Computed values

At the r2SCAN+rVV10 level, Hf on Mo's site near the interface of amorphous HfO2 on monolayer MoS2 (3.0 Å into the monolayer MoS2 from interface 2, at a site bonded to 6 S) (remark: one site in one model; shallow levels aren't counted; a broken-symmetry spin state) shows an energetically favoured charge state with the Fermi level at the valence-band maximum of single-layer MoS2 of 0.00 e and a most stable charge state for E_F at the CBM of single-layer MoS2 of -2 e. According to r2SCAN+rVV10, an S vacancy with added 2 H near the interface of amorphous Al2O3 on monolayer MoS2 (1.5 Å into the monolayer MoS2 from interface 1) (remark: one site in one model; shallow levels aren't counted) has an energetically favoured charge state with the Fermi level at the valence-band maximum of single-layer MoS2 of 2 e and a most stable charge state for E_F at the CBM of single-layer MoS2 of 0.00 e. According to TASK, V_S + N near the interface of amorphous SiO2 on single-layer MoS2 (at a depth of 1.5 Å in single-layer MoS2 from interface 1) (remark: one site in one model; shallow levels aren't counted) has an energetically favoured charge state with the Fermi level at the valence-band maximum of single-layer MoS2 of 1 e and a most stable charge state for E_F at the CBM of single-layer MoS2 of -1 e.